According to r2SCAN+rVV10 with HSE06 band edges, a Hf_W center in 2H-tungsten diselenide (P6₃/mmc) (remark: spin-orbit coupling matters here, and is left out; less sure for a partly filled d or f shell; a lower state may be missing) has a (0/1−) CTL above the VBM of 0.33 eV and a (0/1−) CTL below the CBM of 1.17 eV.
At the DD-RSH-CAM level, a Zn_Y center in YAG (YAG) (Ia-3d) (remark: a lower state may be missing; the host's gap may be too wide; this method missed its lab check) shows a (1+/0) CTL above the VBM of 2.08 eV, a (1+/0) CTL below the CBM of 6.01 eV, a (0/1−) CTL above the VBM of 2.56 eV and a (0/1−) CTL below the CBM of 5.53 eV.
At the DFT-HSE06 level, Cl_ad on free-standing ML 2H-MoSe₂ (remark: such values missed their lab check) shows a (1+/0) CTL above the VBM of 0.20 eV, a (1+/0) CTL below the CBM of 1.78 eV, a defect level ε(+1/0) with respect to the vacuum level of -5.53 eV, a (0/1−) CTL above the VBM of 0.95 eV, a (0/1−) CTL below the CBM of 1.03 eV and a defect level ε(0/-1) with respect to the vacuum level of -4.78 eV.
At the HISS level, Sb on Si's site in β-Si3N4 (P63/m) (net spin 1 μB at charge 0 and 0 μB at charge -1, in a metastable form at charge -1) (remark: one charge is never the lowest (negative U); this method missed its lab check) shows a (0/1−) CTL above the VBM of 4.28 eV and a (0/1−) CTL below the CBM of 2.34 eV.
At the DFT-HSE06 level, substitutional Re on the Mo site in freestanding MoSi₂N₄ monolayer (remark: a shallow level, mostly set by the cell's size; depends on the cell's size; such values missed their lab check) shows a (1+/0) CTL above the VBM of 1.73 eV, a (1+/0) CTL below the CBM of 0.56 eV and a defect level ε(+1/0) with respect to the vacuum level of -4.07 eV.
According to r2SCAN+rVV10 with spin–orbit coupling, Ti_ad on the Se-terminated surface of free-standing monolayer WSSe (Janus 2H) (remark: the same atoms are lower as another defect; such values missed their lab check) has a (1+/0) CTL above the VBM of 0.72 eV, a (1+/0) CTL below the CBM of 0.86 eV, a defect level ε(+1/0) with respect to the vacuum level of -4.71 eV, a (0/1−) CTL above the VBM of 1.83 eV, a (0/1−) CTL below the CBM of -0.25 eV and a defect level ε(0/-1) with respect to the vacuum level of -3.59 eV.
According to DFT-HSE06, a Ruᵢ center in rutile titanium dioxide (P4₂/mnm) (remark: a lower state may be missing; less sure for a partly filled d or f shell; a charge may not be stable; the host's gap is unsure; this method missed its lab check) has a (4+/3+) CTL above the VBM of 1.86 eV, a (4+/3+) CTL below the CBM of 1.54 eV, a (3+/2+) CTL above the VBM of 2.00 eV and a (3+/2+) CTL below the CBM of 1.40 eV.
At the DFT-HSE06 level, a Siᵢ center in zinc blende aluminum arsenide (F-43m) (remark: a lower state may be missing; a charge may not be stable; the guest may have taken a host atom's site; this method missed its lab check) shows a (4+/2+) CTL above the VBM of 0.13 eV, a (4+/2+) CTL below the CBM of 1.96 eV, a (1−/2−) CTL above the VBM of 2.01 eV and a (1−/2−) CTL below the CBM of 0.08 eV.
According to DFT-HSE06, Br replacing one P atom in isolated phosphorene (remark: such values missed their lab check) has a (0/1−) CTL above the VBM of 1.76 eV, a (0/1−) CTL below the CBM of -0.16 eV and a defect level ε(0/-1) with respect to the vacuum level of -3.70 eV.
According to DD-RSH-CAM + a hydrogenic model with r2SCAN's band mass, an O_N center in tantalum(V) nitride (Ta₃N₅) (Cmcm) (8f Wyckoff site, 3 Ta neighbours, mean distance 2.01 Å) (remark: this method missed its lab check) has a (1+/0) CTL above the VBM of 2.30 eV and a (1+/0) CTL below the CBM of 0.00 eV.
At the DFT-HSE06 level, Fe-for-Hf substitution in a freestanding 1T-phase HfS₂ monolayer (remark: such values missed their lab check) shows a (1−/2−) CTL above the VBM of 1.87 eV, a (1−/2−) CTL below the CBM of 0.32 eV and a defect level ε(-1/-2) with respect to the vacuum level of -5.19 eV.
According to DD-RSH-CAM, a Si_F center in rhombohedral yttrium oxyfluoride (remark: the carriers may be the host's own; a charge may not be stable; the host's gap may be too wide) has a (3−/4−) CTL above the VBM of 7.60 eV, a (3−/4−) CTL below the CBM of 0.93 eV, a (4−/5−) CTL above the VBM of 8.22 eV and a (4−/5−) CTL below the CBM of 0.31 eV.